Task: estimate the HSE06 on r²SCAN geometries result for a Ga atom (neighbours O at 1.83, 1.83, 1.84 and 1.89 Å; nearest metal Zn at 2.94 Å; 2.18 Å from the defect) at an O vacancy (charge +2; the missing O was bonded to 3 In and 1 Ga; nearest metals Ga at 2.2 Å, In at 2.2 Å, In at 2.3 Å, In at 2.6 Å and Ga at 3.4 Å) in amorphous InGaZnO4 (remark: such values missed their lab check; a learned potential made the glass; the sign means little, as η is near 1).
Answer: ⁷¹Ga QCC (C_Q) -21.3 MHz and quadrupole asymmetry parameter η 0.93